Simulation summary

Crystal & Symmetry & System & Theory & Remark & Residual electrical resistivity of the up-spin subband alone (initial moments taken as spin up) [uOhm cm] & Residual electrical resistivity of the down-spin subband alone (initial moments taken as spin up) [uOhm cm] \\
\hline
Ni3Al & Pm-3m & randomly placed Al vacancies, 5.8 per 100 lattice sites, or 23% of the Al sites, begun with parallel moments, atoms at rest, averaged over directions & PBEsol + Kubo-Greenwood & spin-orbit coupling, which is left out, would probably raise it; any ferromagnetism of this host is weak, and may not be real & 59 & 59 \\